Simulation summary

[DFT-PBE] (100)-oriented orthorhombic MgFeF₄ surface (space group Cmmm, #65), 10.0 Å thick film (remark: doubtful: it includes the strain energy of another functional's geometry): surface formation energy = 0.48 J m⁻²
[DFT-PBE] (001)-oriented rock-salt CsCl surface (space group Fm3̄m, #225), 7.1 Å thick film: surface formation energy = 0.08 J m⁻²